Compound, Symmetry, System, Theory, Remark, Result, experiment
MgTiO3, Cmcm, -, SevenNet-0 (machine-learned potential), -, shear modulus (Hill average) 46.76 GPa; Young's modulus (Hill average) 127.6 GPa; highest zone-centre vibration of the computed cell 665.9 cm⁻¹; Poisson's ratio (Hill average) 0.364; longitudinal speed of sound in a polycrystal 7.359 km/s; transverse speed of sound in a polycrystal 3.402 km/s, "MgTiO3 (ilmenite structure, R-3): longitudinal speed of sound = 8.38 km/s (polycrystal), transverse speed of sound = 4.49 km/s (polycrystal)"
cubic antiperovskite Sr₃SiO, -, -, MACE-MPA-0 (machine-learned potential), -, shear modulus (Hill average) 35.58 GPa; Young's modulus (Hill average) 84.51 GPa; elastic constant C11 90.25 GPa; elastic constant C12 22.48 GPa; elastic constant C44 36.76 GPa; highest zone-centre vibration of the computed cell 249.7 cm⁻¹, -
HfZrZnN, Amm2, 1 + 1 superlattice, DFT-r2SCAN, -, formation energy -1.12 eV/atom, -
Ti₂ZrHfGe₈, #25, 1:1 superlattice, rMS-RPBEl, doubtful: it includes the strain energy of another functional's geometry, formation energy -0.53 eV/atom, -
MgCdTe2, Pmmn, 2 + 2 superlattice, DFT-r2SCAN, -, volume 27.3 Å³/atom, -
HfFeIr2Co2AlGa, P-4m2, 1 + 1 superlattice, DFT-PBEsol, -, volume 13.5 Å³/atom, -
PbSnO₂, #6, 3:3 superlattice, DD-r²SCANH, -, calculated band gap 2.59 eV, -
Y2SnGe, Amm2, 3 + 3 superlattice, DFT-PBEsol, -, calculated band gap 0.00 eV, -